Formula	Symmetry	Functional	Result
ULi7O6	R3	r²SCAN+U	abs(m_spin) on U (SOC) 0.84 Bohr magnetons; net spin magnetic moment including spin–orbit interaction 0.95 μB per formula unit
Sn6Fe4Sc	I-42m	DFT (r2SCAN)	abs(m_spin) on Fe (SOC) 2.47 Bohr magnetons; net spin magnetic moment including spin–orbit interaction 8.98 μB per formula unit